Calculated properties

According to r2SCAN, In1 La2 Rh2 [No. 127] has a density of 8.50 g/cm³, an energy above competing phases of 37 meV/atom, a cohesive energy of 5.01 eV/atom and a states at Fermi level of 0.56 per eV per atom.
At the r2SCAN level, Mo1 O10 P2 Ti1 [No. 85] shows a density of 3.68 g/cm³, an energy above competing phases of 24 meV/atom and a cohesive energy of 5.74 eV/atom.
According to r2SCAN, SrIr2Si2 [I4/mmm] has a density of 9.84 g/cm³, an energy above competing phases of -122 meV/atom, a cohesive energy of 6.03 eV/atom and a states at Fermi level of 0.24 per eV per atom.
At the PBE level, Lu1 Ni4 Sn1 [No. 216] shows a density of 10.19 g/cm³, an energy above competing phases of 3 meV/atom, a cohesive energy of 4.79 eV/atom and a states at Fermi level of 0.79 per eV per atom.